compound & system & theory & remark & energy relative to the same capacitor with a polar film [meV per formula unit] \\
\hline
a shorted capacitor of tetragonal (P42/nmc) Hf0.5Zr0.5O2 (100) between Si-ended CoSi2(001) electrodes & 8 cation planes thick, ordered alloy, clamped to the polar phase's lattice, pseudocubic indices, fourfold axis in the plane along the polar phase's long axis, fluorite-type CoSi2 strained to fit the film, abrupt single-domain model & LDA on r²SCAN+rVV10 geometries & not checked against measurements; the electrode is strained by up to 5.1%; the film didn't stay uniform, so its phase and any polarization are only the starting ones & 43 \\